First-principles data

| compound | space group | case | functional | remark | surface energy [J/m²] | measured |
|---|---|---|---|---|---|---|
| Ba2Sr3Rh9P7 | P-6 | (11-20) surface | DFT-r2SCAN | - | 0.88 | - |
| rhombohedral Mg2Y2Si2Te(0001) surface | R-3m, #166 | - | r²SCAN+rVV10 | - | 0.87 | - |
| tetragonal Ba8SiO6(101) surface | I4/mmm, #139 | - | DFT-r2SCAN | - | 0.45 | - |
| cubic potassium lanthanum fluoride K3LaF6(312) surface | Ia-3, #206 | - | r²SCAN+rVV10 | - | 0.49 | - |
| zinc blende GaAs(110) surface | F-43m, #216 | - | DFT-r2SCAN | - | 0.72 | surface energy 0.86 J/m² (zinc-blende, (110) face) |
| Mg2Sn7Te10 | P4/mmm | (100) surface | r²SCAN+rVV10 | - | 0.34 | - |
| Sm18Si4As17 | P3m1 | (0001) surface | DFT-r2SCAN | - | 0.58 | - |
| tetragonal Ni-Cu-Be compound NiCu2Be2(103) surface | P4/mmm, #123 | - | DFT-r2SCAN | - | 2.18 | - |
| trigonal Cu2Ag2Te3I2(10-16) surface | P-3m1, #164 | - | r²SCAN+rVV10 | perhaps lowered by a distortion | 0.18 | - |
| tetragonal ordered MgTe0.5Se0.5(110) surface | I-42d, #122 | - | r²SCAN+rVV10 | - | 0.54 | - |
| LaBeB3O7 | Pc | (100) surface | DFT-r2SCAN | - | 1.38 | - |
| monoclinic In2Tl2PtPd3Ba2(010) surface | Pm, #6 | - | DFT-r2SCAN | - | 0.72 | - |
| tetragonal Sc-Pd-Al-Sn compound Sc7Pd40AlSn8(101) surface | I4/mmm, #139 | - | DFT-r2SCAN | - | 1.42 | - |
| orthorhombic ordered Na0.5Li0.5SnN(110) surface | Pmn2_1, #31 | - | r²SCAN+rVV10 | - | 0.92 | - |
| cubic iron titanium silicide Fe2TiSi(111) surface | Fm-3m, #225 | no spin | DFT-PBEsol | may be polar | 3.44 | - |
| ZrSb2 | I4/mcm | (112) surface | DFT-r2SCAN | - | 0.94 | - |